crystal & space group & system & theory & remark & result \\
\hline
Ni4GeSi3 & R3 & +3% biaxial strain in the (0001) plane & r²SCAN & doubtful & density of states within about 0.2 eV of the Fermi energy 0.333 states/eV per atom \\
rutile tungsten(IV) oxide & No. 136 & (001) plane strained biaxially by +2.4%, remaining dimensions unchanged & PBEsol & doubtful & density of states within about 0.2 eV of the Fermi energy 0.248 states/eV per atom \\
L10 AuCu & No. 123 & +1% equibiaxial strain in (001) & revPBE+D3(BJ) & - & density of states within about 0.2 eV of the Fermi energy 0.312 states/eV per atom; average electron speed at the Fermi level 11.40 10⁵ m/s \\
NaZn2Al2 & I4/mmm & - & optB88-vdW & - & density of states within about 0.2 eV of the Fermi energy 0.370 states/eV per atom \\